First-principles data

* α-cristobalite SiO2(101) with 4.9 single silanols per nm², band of the O-H stretch of weakly hydrogen-bonded OH bonded to Si (the lower in wavenumber of 2 such; 2 modes per cell) at the reacting site before the step O-HfCl3* + Me2NNH2 → O-HfCl2(NHNMe2)* + HCl (earlier: HfCl4 binds at O-H and loses Cl as HCl), 1.6 nm² cell: r²SCAN+rVV10 (remark: such values missed their lab check in r2SCAN+rVV10) intensity-weighted mean harmonic frequency 3711 cm^-1, harmonic band position after H → D exchange 2703 cm^-1